{"formula": "α-quartz SiO2", "sg": "P3221", "case": "Ga on Si's site next to S on O's site, charge +2, spin 1/2, about C1 symmetry, nucleus: S with 1 O at 1.58 Å and 1 Si at 2.35 Å, part of the defect and with the most spin", "xc": "HSE06 hybrid DFT", "remark": "the isotropic part lacks core polarization", "principal ³³S hyperfine value (smallest in size) [MHz]": -40.7, "principal ³³S hyperfine value (middle in size) [MHz]": -47.1, "principal ³³S hyperfine value (largest in size) [MHz]": 196}